First-principles data

Compound  Space group  System  Theory  Remark  Result
Zr3TiO8  I-42m  interstitial Ti  r2SCAN with HSE06 band edges  further charges may be stable  (+2/+1) double donor level above the valence band 3.74 eV; (+2/+1) double donor level below the conduction band 1.39 eV; (+1/0) donor level above the valence band 4.00 eV; donor ionization energy (+1/0) 1.13 eV
BaHf2O5  C2/m  K on Ba's site, site 2a at 0 0 0  r2SCAN with HSE06 band edges  further charges may be stable  acceptor ionization energy (0/-1) 1.01 eV; (0/-1) acceptor level below the conduction band 4.10 eV
Mg2P2Se6  R-3  N on Se's site  r2SCAN+rVV10 with HSE06 band edges  -  acceptor ionization energy (0/-1) 0.09 eV; (0/-1) acceptor level below the conduction band 2.91 eV
barium tin fluoride (BaSnF6)  #148  vacancy on the F sublattice  r2SCAN with HSE06 band edges  -  (+1/0) donor level above the valence band 5.30 eV; donor ionization energy (+1/0) 2.55 eV; acceptor ionization energy (0/-1) 5.71 eV; (0/-1) acceptor level below the conduction band 2.14 eV
La$_{4}$SiO$_{8}$  Pnma, No. 62  As-on-Si substitution (AsSi)  DFT-HSE06  -  (+1/-1) transition level above the valence band 3.19 eV; (+1/-1) transition level below the conduction band 2.51 eV; (-1/-3) transition level above the valence band 4.43 eV; (-1/-3) transition level below the conduction band 1.27 eV
Hf$_{2}$TiS$_{6}$  C2/m, No. 12  Nb-on-Hf substitution (NbHf)  DD-RSH-CAM  -  (+1/0) donor level above the valence band 0.87 eV; donor ionization energy (+1/0) 0.64 eV
monoclinic HfO$_{2}$  -  In-on-Hf substitution adjacent to a Sc-on-Hf substitution (InHf–ScHf)  DFT-r2SCAN  -  acceptor ionization energy (0/-1) 0.07 eV; (-1/-2) double acceptor level above the valence band 0.28 eV
inverse perovskite Sr$_{3}$GeO  Pnma, No. 62  F-on-O substitution (FO)  DFT-HSE06  -  (+1/0) donor level above the valence band 0.73 eV; donor ionization energy (+1/0) 0.00 eV